Co$_4$UTh$_7$Si$_{10}$ (space group Amm2, orthorhombic) was studied in r2SCAN meta-GGA (remark: the magnetic order is undecided), where its site magnetic moment (max.) equals 2.20 μ_B, its magnetic polarization J equals 0.04 T, its Fermi-level spin polarization magnitude equals 19 % and its energy of the lowest non-ferromagnetic order relative to the ferromagnetic state equals 3 meV per magnetic atom.